Computed values

formula; theory; remark; segregation energy relative to the same defect in bulk TiN (negative = favourable) [eV]
diffusion of the interstitial Cu along the Σ13 (320)[001] symmetric tilt grain boundary in rock-salt TiN; GGA-PBEsol; not checked against measurements; -6.90